First-principles data

wurtzite boron monophosphide by HSE → magnetic moment per atom 0.00 μB/atom
AgB3O5 in Pna2_1, No. 33 by r²SCAN → magnetic moment per atom 0.00 μB/atom
RhIn15La15TlO48 in P1, No. 1 by HSE → magnetic moment per atom 0.00 μB/atom
Y4Sr3O9 in C2/m, No. 12 by HSE → magnetic moment per atom 0.00 μB/atom
LuN3H6 in R-3c, No. 167 by HSE → magnetic moment per atom 0.00 μB/atom
In2Sr3BaO6Cl2 in P2_1, No. 4 by r²SCAN → magnetic moment per atom 0.00 μB/atom
Si2Sb2H7 in P-1 by r²SCAN → magnetic moment per atom 0.00 μB/atom
PtZn34HgTe36 in Pmm2, No. 25 by r²SCAN (remark: the magnetic order is undecided) → magnetic moment per atom 0.01 μB/atom
W2Rb3O8 in C2/m, No. 12 by HSE (remark: the magnetic order is undecided) → magnetic moment per atom 0.08 μB/atom
Mo7Ta8S in P4mm, No. 99 by r2SCAN+rVV10 → magnetic moment per atom 0.00 μB/atom
MgBiCsTeO6 in P312, No. 149 by r2SCAN+rVV10 → magnetic moment per atom 0.00 μB/atom
Ta3CoS6 in P6_322, No. 182 by r²SCAN (remark: the magnetic order is undecided) → magnetic moment per atom 0.00 μB/atom